DFT results

PBEsol+U gives BaCrNbO₆Sr in F-43m, cubic (remark: not the ground state; doubtful: the cell and its end members may not have kept one structure) a mixing energy relative to Ba₂CrNbO₆ and Sr₂CrNbO₆ in the Fm-3m structure of 6.293 meV atom⁻¹.